Calculated properties

Q: What does G0W0@ωB97X-D3(BJ)//ωB97X-D3(BJ) give for gaseous FeO (name: iron monoxide) (remark: not checked against measurements)?
A: The binding energy of occupied level 1 (counted from the highest, with levels of like energy grouped) is 8.5 eV, the binding energy of occupied level 2 (counted from the highest, with levels of like energy grouped) is 9.1 eV, the binding energy of occupied level 3 (counted from the highest, with levels of like energy grouped) is 9.1 eV, the binding energy of occupied level 4 (counted from the highest, with levels of like energy grouped) is 10.1 eV, the binding energy of occupied level 5 (counted from the highest, with levels of like energy grouped) is 10.8 eV and the binding energy of occupied level 6 (counted from the highest, with levels of like energy grouped) is 11.1 eV.

Q: What does G0W0@ωB97X-D3(BJ)//ωB97X-D3(BJ) give for gaseous AlCl(SMe) (name: chloro(methanethiolato)aluminium) (remark: not checked against measurements)?
A: The binding energy of occupied level 1 (counted from the highest, with levels of like energy grouped) is 8.5 eV, the binding energy of occupied level 2 (counted from the highest, with levels of like energy grouped) is 9.7 eV, the binding energy of occupied level 3 (counted from the highest, with levels of like energy grouped) is 10.8 eV, the binding energy of occupied level 4 (counted from the highest, with levels of like energy grouped) is 11.1 eV, the binding energy of occupied level 5 (counted from the highest, with levels of like energy grouped) is 12.1 eV and the binding energy of occupied level 6 (counted from the highest, with levels of like energy grouped) is 13.2 eV.

Task: estimate the G0W0@ωB97X-D3(BJ)//ωB97X-D3(BJ) result for gaseous Re(OH)4 (name: tetrahydroxorhenium) (remark: not checked against measurements).
Answer: binding energy of occupied level 1 (counted from the highest, with levels of like energy grouped) 8.4 eV, binding energy of occupied level 2 (counted from the highest, with levels of like energy grouped) 8.7 eV, binding energy of occupied level 3 (counted from the highest, with levels of like energy grouped) 9.0 eV, binding energy of occupied level 4 (counted from the highest, with levels of like energy grouped) 11.7 eV, binding energy of occupied level 5 (counted from the highest, with levels of like energy grouped) 12.3 eV and binding energy of occupied level 6 (counted from the highest, with levels of like energy grouped) 12.5 eV

Task: estimate the G0W0@ωB97X-D3(BJ)//ωB97X-D3(BJ) result for gaseous Pt(CO)2(OH2) (name: aquadicarbonylplatinum) (remark: not checked against measurements).
Answer: binding energy of occupied level 1 (counted from the highest, with levels of like energy grouped) 8.7 eV, binding energy of occupied level 2 (counted from the highest, with levels of like energy grouped) 9.0 eV, binding energy of occupied level 3 (counted from the highest, with levels of like energy grouped) 9.1 eV, binding energy of occupied level 4 (counted from the highest, with levels of like energy grouped) 10.0 eV, binding energy of occupied level 5 (counted from the highest, with levels of like energy grouped) 13.5 eV and binding energy of occupied level 6 (counted from the highest, with levels of like energy grouped) 15.0 eV

Q: What does G0W0@ωB97X-D3(BJ)//ωB97X-D3(BJ) give for gaseous Ga(CF3)3 (name: tris(trifluoromethyl)gallium)?
A: The binding energy of occupied level 1 (counted from the highest, with levels of like energy grouped) is 12.1 eV.

Q: What does G0W0@ωB97X-D3(BJ)//ωB97X-D3(BJ) give for gaseous Al(SiH3)2 (name: bis(silyl)aluminium) (remark: not checked against measurements)?
A: The binding energy of occupied level 1 (counted from the highest, with levels of like energy grouped) is 7.5 eV, the binding energy of occupied level 2 (counted from the highest, with levels of like energy grouped) is 9.2 eV, the binding energy of occupied level 3 (counted from the highest, with levels of like energy grouped) is 9.5 eV, the binding energy of occupied level 4 (counted from the highest, with levels of like energy grouped) is 12.3 eV, the binding energy of occupied level 5 (counted from the highest, with levels of like energy grouped) is 12.4 eV and the binding energy of occupied level 6 (counted from the highest, with levels of like energy grouped) is 12.4 eV.

Q: What does G0W0@ωB97X-D3(BJ)//ωB97X-D3(BJ) give for gaseous Rh(acac)(cod) (name: (acetylacetonato)(1,5-cyclooctadiene)rhodium) (remark: not checked against measurements)?
A: The binding energy of occupied level 1 (counted from the highest, with levels of like energy grouped) is 7.2 eV, the binding energy of occupied level 2 (counted from the highest, with levels of like energy grouped) is 7.9 eV, the binding energy of occupied level 3 (counted from the highest, with levels of like energy grouped) is 8.0 eV, the binding energy of occupied level 4 (counted from the highest, with levels of like energy grouped) is 8.2 eV, the binding energy of occupied level 5 (counted from the highest, with levels of like energy grouped) is 8.9 eV and the binding energy of occupied level 6 (counted from the highest, with levels of like energy grouped) is 9.5 eV.

Q: What does G0W0@ωB97X-D3(BJ)//ωB97X-D3(BJ) give for gaseous ReO (name: rhenium monoxide) (remark: not checked against measurements; a ground state's spin is unsure; lacks the spin-orbit correction)?
A: The binding energy of occupied level 1 (counted from the highest, with levels of like energy grouped) is 8.0 eV, the binding energy of occupied level 2 (counted from the highest, with levels of like energy grouped) is 8.6 eV, the binding energy of occupied level 3 (counted from the highest, with levels of like energy grouped) is 9.5 eV, the binding energy of occupied level 4 (counted from the highest, with levels of like energy grouped) is 10.5 eV, the binding energy of occupied level 5 (counted from the highest, with levels of like energy grouped) is 12.9 eV and the binding energy of occupied level 6 (counted from the highest, with levels of like energy grouped) is 13.6 eV.

Q: What does G0W0@ωB97X-D3(BJ)//ωB97X-D3(BJ) give for gaseous Ru(allyl)Cl(CO)3 (name: (allyl)tricarbonylchlororuthenium) (remark: not checked against measurements)?
A: The binding energy of occupied level 1 (counted from the highest, with levels of like energy grouped) is 9.4 eV, the binding energy of occupied level 2 (counted from the highest, with levels of like energy grouped) is 9.8 eV, the binding energy of occupied level 3 (counted from the highest, with levels of like energy grouped) is 9.9 eV, the binding energy of occupied level 4 (counted from the highest, with levels of like energy grouped) is 10.5 eV, the binding energy of occupied level 5 (counted from the highest, with levels of like energy grouped) is 10.8 eV and the binding energy of occupied level 6 (counted from the highest, with levels of like energy grouped) is 11.1 eV.

Task: estimate the G0W0@ωB97X-D3(BJ)//ωB97X-D3(BJ) result for gaseous AlH3(NCMe) (name: (acetonitrile)trihydridoaluminium).
Answer: binding energy of occupied level 1 (counted from the highest, with levels of like energy grouped) 10.0 eV

Task: estimate the G0W0@ωB97X-D3(BJ)//ωB97X-D3(BJ) result for gaseous BCl(NEtMe) (name: chloro(ethylmethylamido)boron) (remark: not checked against measurements).
Answer: binding energy of occupied level 1 (counted from the highest, with levels of like energy grouped) 8.1 eV, binding energy of occupied level 2 (counted from the highest, with levels of like energy grouped) 9.9 eV, binding energy of occupied level 3 (counted from the highest, with levels of like energy grouped) 11.8 eV, binding energy of occupied level 4 (counted from the highest, with levels of like energy grouped) 12.2 eV, binding energy of occupied level 5 (counted from the highest, with levels of like energy grouped) 12.4 eV and binding energy of occupied level 6 (counted from the highest, with levels of like energy grouped) 12.9 eV

Task: estimate the G0W0@ωB97X-D3(BJ)//ωB97X-D3(BJ) result for gaseous Zr(CH2Ph)Cl3 (name: (benzyl)trichlorozirconium) (remark: not checked against measurements).
Answer: binding energy of occupied level 1 (counted from the highest, with levels of like energy grouped) 8.6 eV, binding energy of occupied level 2 (counted from the highest, with levels of like energy grouped) 10.0 eV, binding energy of occupied level 3 (counted from the highest, with levels of like energy grouped) 10.7 eV, binding energy of occupied level 4 (counted from the highest, with levels of like energy grouped) 11.2 eV, binding energy of occupied level 5 (counted from the highest, with levels of like energy grouped) 11.5 eV and binding energy of occupied level 6 (counted from the highest, with levels of like energy grouped) 11.7 eV

Q: What does G0W0@ωB97X-D3(BJ)//ωB97X-D3(BJ) give for gaseous GaMe2(O2CH) (name: (formato)dimethylgallium)?
A: The binding energy of occupied level 1 (counted from the highest, with levels of like energy grouped) is 10.3 eV.

Task: estimate the G0W0@ωB97X-D3(BJ)//ωB97X-D3(BJ) result for gaseous IrFCl3 (name: trichlorofluoroiridium) (remark: not checked against measurements).
Answer: binding energy of occupied level 1 (counted from the highest, with levels of like energy grouped) 11.3 eV, binding energy of occupied level 2 (counted from the highest, with levels of like energy grouped) 11.3 eV, binding energy of occupied level 3 (counted from the highest, with levels of like energy grouped) 11.4 eV, binding energy of occupied level 4 (counted from the highest, with levels of like energy grouped) 11.6 eV, binding energy of occupied level 5 (counted from the highest, with levels of like energy grouped) 11.8 eV and binding energy of occupied level 6 (counted from the highest, with levels of like energy grouped) 12.0 eV

Task: estimate the G0W0@ωB97X-D3(BJ)//ωB97X-D3(BJ) result for gaseous HfCpMe3 (name: (cyclopentadienyl)trimethylhafnium) (remark: not checked against measurements).
Answer: binding energy of occupied level 1 (counted from the highest, with levels of like energy grouped) 9.1 eV, binding energy of occupied level 2 (counted from the highest, with levels of like energy grouped) 9.5 eV, binding energy of occupied level 3 (counted from the highest, with levels of like energy grouped) 9.9 eV, binding energy of occupied level 4 (counted from the highest, with levels of like energy grouped) 13.1 eV, binding energy of occupied level 5 (counted from the highest, with levels of like energy grouped) 13.4 eV and binding energy of occupied level 6 (counted from the highest, with levels of like energy grouped) 13.5 eV

Task: estimate the G0W0@ωB97X-D3(BJ)//ωB97X-D3(BJ) result for gaseous EtC≡CEt (name: 3-hexyne).
Answer: binding energy of occupied level 1 (counted from the highest, with levels of like energy grouped) 9.6 eV, binding energy of occupied level 2 (counted from the highest, with levels of like energy grouped) 13.0 eV, binding energy of occupied level 3 (counted from the highest, with levels of like energy grouped) 13.2 eV, binding energy of occupied level 4 (counted from the highest, with levels of like energy grouped) 13.8 eV, binding energy of occupied level 5 (counted from the highest, with levels of like energy grouped) 15.7 eV and binding energy of occupied level 6 (counted from the highest, with levels of like energy grouped) 15.7 eV

Q: What does G0W0@ωB97X-D3(BJ)//ωB97X-D3(BJ) give for gaseous Co(OAc)2 (name: bis(acetato)cobalt) (remark: not checked against measurements)?
A: The binding energy of occupied level 1 (counted from the highest, with levels of like energy grouped) is 10.2 eV, the binding energy of occupied level 2 (counted from the highest, with levels of like energy grouped) is 10.5 eV, the binding energy of occupied level 3 (counted from the highest, with levels of like energy grouped) is 10.5 eV, the binding energy of occupied level 4 (counted from the highest, with levels of like energy grouped) is 11.3 eV, the binding energy of occupied level 5 (counted from the highest, with levels of like energy grouped) is 11.4 eV and the binding energy of occupied level 6 (counted from the highest, with levels of like energy grouped) is 11.6 eV.

Q: What does G0W0@ωB97X-D3(BJ)//ωB97X-D3(BJ) give for gaseous ZrOCl (name: chlorooxozirconium) (remark: not checked against measurements)?
A: The binding energy of occupied level 1 (counted from the highest, with levels of like energy grouped) is 7.2 eV, the binding energy of occupied level 2 (counted from the highest, with levels of like energy grouped) is 11.0 eV, the binding energy of occupied level 3 (counted from the highest, with levels of like energy grouped) is 11.6 eV, the binding energy of occupied level 4 (counted from the highest, with levels of like energy grouped) is 11.6 eV, the binding energy of occupied level 5 (counted from the highest, with levels of like energy grouped) is 11.8 eV and the binding energy of occupied level 6 (counted from the highest, with levels of like energy grouped) is 12.1 eV.

Task: estimate the G0W0@ωB97X-D3(BJ)//ωB97X-D3(BJ) result for gaseous ZnEt2(OMe2) (name: (dimethyl ether)diethylzinc).
Answer: binding energy of occupied level 1 (counted from the highest, with levels of like energy grouped) 8.3 eV

Q: What does G0W0@ωB97X-D3(BJ)//ωB97X-D3(BJ) give for gaseous Ni(dmamp) (name: (1-dimethylamino-2-methyl-2-propoxo)nickel) (remark: not checked against measurements)?
A: The binding energy of occupied level 1 (counted from the highest, with levels of like energy grouped) is 6.6 eV, the binding energy of occupied level 2 (counted from the highest, with levels of like energy grouped) is 6.8 eV, the binding energy of occupied level 3 (counted from the highest, with levels of like energy grouped) is 7.2 eV, the binding energy of occupied level 4 (counted from the highest, with levels of like energy grouped) is 7.3 eV, the binding energy of occupied level 5 (counted from the highest, with levels of like energy grouped) is 7.5 eV and the binding energy of occupied level 6 (counted from the highest, with levels of like energy grouped) is 7.7 eV.

Task: estimate the G0W0@ωB97X-D3(BJ)//ωB97X-D3(BJ) result for gaseous SiMe(NEt2) (name: (diethylamido)(methyl)silicon).
Answer: binding energy of occupied level 1 (counted from the highest, with levels of like energy grouped) 8.1 eV, binding energy of occupied level 2 (counted from the highest, with levels of like energy grouped) 9.2 eV, binding energy of occupied level 3 (counted from the highest, with levels of like energy grouped) 11.4 eV, binding energy of occupied level 4 (counted from the highest, with levels of like energy grouped) 12.5 eV, binding energy of occupied level 5 (counted from the highest, with levels of like energy grouped) 12.7 eV and binding energy of occupied level 6 (counted from the highest, with levels of like energy grouped) 13.3 eV

Q: What does G0W0@ωB97X-D3(BJ)//ωB97X-D3(BJ) give for gaseous GeMe2 (name: dimethylgermanium) (remark: a structure keeps a stray imaginary mode)?
A: The binding energy of occupied level 1 (counted from the highest, with levels of like energy grouped) is 8.4 eV, the binding energy of occupied level 2 (counted from the highest, with levels of like energy grouped) is 10.4 eV, the binding energy of occupied level 3 (counted from the highest, with levels of like energy grouped) is 13.8 eV, the binding energy of occupied level 4 (counted from the highest, with levels of like energy grouped) is 14.4 eV and the binding energy of occupied level 5 (counted from the highest, with levels of like energy grouped) is 15.7 eV.

Task: estimate the G0W0@ωB97X-D3(BJ)//ωB97X-D3(BJ) result for gaseous Zr(OtBu)3 (name: tris(tert-butoxo)zirconium) (remark: not checked against measurements).
Answer: binding energy of occupied level 1 (counted from the highest, with levels of like energy grouped) 5.9 eV, binding energy of occupied level 2 (counted from the highest, with levels of like energy grouped) 9.8 eV, binding energy of occupied level 3 (counted from the highest, with levels of like energy grouped) 10.2 eV, binding energy of occupied level 4 (counted from the highest, with levels of like energy grouped) 12.4 eV, binding energy of occupied level 5 (counted from the highest, with levels of like energy grouped) 13.0 eV and binding energy of occupied level 6 (counted from the highest, with levels of like energy grouped) 13.1 eV

Task: estimate the G0W0@ωB97X-D3(BJ)//ωB97X-D3(BJ) result for gaseous C2HF3 (name: trifluoroethylene).
Answer: binding energy of occupied level 1 (counted from the highest, with levels of like energy grouped) 10.5 eV, binding energy of occupied level 2 (counted from the highest, with levels of like energy grouped) 14.9 eV, binding energy of occupied level 3 (counted from the highest, with levels of like energy grouped) 16.2 eV, binding energy of occupied level 4 (counted from the highest, with levels of like energy grouped) 16.8 eV, binding energy of occupied level 5 (counted from the highest, with levels of like energy grouped) 16.9 eV and binding energy of occupied level 6 (counted from the highest, with levels of like energy grouped) 18.2 eV

Task: estimate the G0W0@ωB97X-D3(BJ)//ωB97X-D3(BJ) result for gaseous CF2ClI (name: chlorodifluoroiodomethane).
Answer: binding energy of occupied level 1 (counted from the highest, with levels of like energy grouped) 10.5 eV, binding energy of occupied level 2 (counted from the highest, with levels of like energy grouped) 12.3 eV, binding energy of occupied level 3 (counted from the highest, with levels of like energy grouped) 12.8 eV, binding energy of occupied level 4 (counted from the highest, with levels of like energy grouped) 13.4 eV, binding energy of occupied level 5 (counted from the highest, with levels of like energy grouped) 15.8 eV and binding energy of occupied level 6 (counted from the highest, with levels of like energy grouped) 16.0 eV

Task: estimate the G0W0@ωB97X-D3(BJ)//ωB97X-D3(BJ) result for gaseous W(CO)5(NH3) (name: amminepentacarbonyltungsten) (remark: not checked against measurements).
Answer: binding energy of occupied level 1 (counted from the highest, with levels of like energy grouped) 7.4 eV, binding energy of occupied level 2 (counted from the highest, with levels of like energy grouped) 7.8 eV, binding energy of occupied level 3 (counted from the highest, with levels of like energy grouped) 13.1 eV, binding energy of occupied level 4 (counted from the highest, with levels of like energy grouped) 13.5 eV, binding energy of occupied level 5 (counted from the highest, with levels of like energy grouped) 14.4 eV and binding energy of occupied level 6 (counted from the highest, with levels of like energy grouped) 14.4 eV

Task: estimate the G0W0@ωB97X-D3(BJ)//ωB97X-D3(BJ) result for gaseous FeBr2(CO)2 (name: dibromodicarbonyliron) (remark: not checked against measurements).
Answer: binding energy of occupied level 1 (counted from the highest, with levels of like energy grouped) 9.6 eV, binding energy of occupied level 2 (counted from the highest, with levels of like energy grouped) 9.8 eV, binding energy of occupied level 3 (counted from the highest, with levels of like energy grouped) 9.9 eV, binding energy of occupied level 4 (counted from the highest, with levels of like energy grouped) 10.0 eV, binding energy of occupied level 5 (counted from the highest, with levels of like energy grouped) 10.2 eV and binding energy of occupied level 6 (counted from the highest, with levels of like energy grouped) 10.2 eV

Q: What does G0W0@ωB97X-D3(BJ)//ωB97X-D3(BJ) give for gaseous CF3OCF3 (name: bis(trifluoromethyl) ether)?
A: The binding energy of occupied level 1 (counted from the highest, with levels of like energy grouped) is 14.5 eV, the binding energy of occupied level 2 (counted from the highest, with levels of like energy grouped) is 15.6 eV, the binding energy of occupied level 3 (counted from the highest, with levels of like energy grouped) is 16.2 eV, the binding energy of occupied level 4 (counted from the highest, with levels of like energy grouped) is 16.6 eV, the binding energy of occupied level 5 (counted from the highest, with levels of like energy grouped) is 17.2 eV and the binding energy of occupied level 6 (counted from the highest, with levels of like energy grouped) is 18.0 eV.

Task: estimate the G0W0@ωB97X-D3(BJ)//ωB97X-D3(BJ) result for gaseous CMe2 (name: dimethylcarbon) (remark: a ground state's spin is unsure).
Answer: binding energy of occupied level 1 (counted from the highest, with levels of like energy grouped) 8.5 eV, binding energy of occupied level 2 (counted from the highest, with levels of like energy grouped) 12.8 eV, binding energy of occupied level 3 (counted from the highest, with levels of like energy grouped) 14.1 eV, binding energy of occupied level 4 (counted from the highest, with levels of like energy grouped) 14.7 eV, binding energy of occupied level 5 (counted from the highest, with levels of like energy grouped) 15.6 eV and binding energy of occupied level 6 (counted from the highest, with levels of like energy grouped) 18.1 eV

Q: What does G0W0@ωB97X-D3(BJ)//ωB97X-D3(BJ) give for gaseous WO2Cl2 (name: dichlorodioxotungsten) (remark: not checked against measurements)?
A: The binding energy of occupied level 1 (counted from the highest, with levels of like energy grouped) is 12.0 eV, the binding energy of occupied level 2 (counted from the highest, with levels of like energy grouped) is 12.5 eV, the binding energy of occupied level 3 (counted from the highest, with levels of like energy grouped) is 12.9 eV, the binding energy of occupied level 4 (counted from the highest, with levels of like energy grouped) is 13.0 eV, the binding energy of occupied level 5 (counted from the highest, with levels of like energy grouped) is 13.4 eV and the binding energy of occupied level 6 (counted from the highest, with levels of like energy grouped) is 14.3 eV.

Task: estimate the G0W0@ωB97X-D3(BJ)//ωB97X-D3(BJ) result for gaseous SF2Cl (name: chlorodifluorosulfur) (remark: not checked against measurements).
Answer: binding energy of occupied level 1 (counted from the highest, with levels of like energy grouped) 10.4 eV, binding energy of occupied level 2 (counted from the highest, with levels of like energy grouped) 11.8 eV, binding energy of occupied level 3 (counted from the highest, with levels of like energy grouped) 12.1 eV, binding energy of occupied level 4 (counted from the highest, with levels of like energy grouped) 12.2 eV, binding energy of occupied level 5 (counted from the highest, with levels of like energy grouped) 12.4 eV and binding energy of occupied level 6 (counted from the highest, with levels of like energy grouped) 13.3 eV

Q: What does G0W0@ωB97X-D3(BJ)//ωB97X-D3(BJ) give for gaseous SeO2F2 (name: difluorodioxoselenium)?
A: The binding energy of occupied level 1 (counted from the highest, with levels of like energy grouped) is 13.5 eV, the binding energy of occupied level 2 (counted from the highest, with levels of like energy grouped) is 14.5 eV, the binding energy of occupied level 3 (counted from the highest, with levels of like energy grouped) is 16.0 eV, the binding energy of occupied level 4 (counted from the highest, with levels of like energy grouped) is 17.0 eV, the binding energy of occupied level 5 (counted from the highest, with levels of like energy grouped) is 17.6 eV and the binding energy of occupied level 6 (counted from the highest, with levels of like energy grouped) is 18.7 eV.